First-principles data

- ordered Mg0.5Zn0.5TiO3 in #146: LDA+U (remark: doubtful: it includes the strain energy of another functional's geometry) ΔE_mix vs. R-3 ZnTiO3 and R-3 MgTiO3 -2.942 meV atom⁻¹